First-principles data

| Crystal | Symmetry | Theory | Remark | Net moment [μB per atom] |
|---|---|---|---|---|
| SrMgSi | P4/nmm | r2SCAN meta-GGA | - | 0.0 |
| FeCo47Si23B | P1 | r2SCAN meta-GGA | - | 0.6 |
| KHf4N5 | R-3m | r2SCAN+rVV10 | - | 0.0 |
| RhZr2Te6 | C2/m | r2SCAN meta-GGA | - | 0.0 |
| MgGeS2 | R-3m | r2SCAN+rVV10 | - | 0.0 |
| Sr2NdBiO6 | P21/c | r2SCAN meta-GGA | 4f moments left out | 0.0 |
| NiRh3O8 | Pmmm | r2SCAN meta-GGA | - | 0.0 |
| CaScAl3O7 | Cc | HSE06 hybrid DFT | - | 0.0 |
| PbPtSnO6 | P42nm | r2SCAN+rVV10 | - | 0.0 |
| Co5Si | Pmmn | r2SCAN meta-GGA | - | 1.4 |
| Y6Ta5C11 | R-3m | r2SCAN meta-GGA | the magnetic order is undecided | 0.0 |
| SrAcAlTiO6 | F-43m | r2SCAN meta-GGA | - | 0.0 |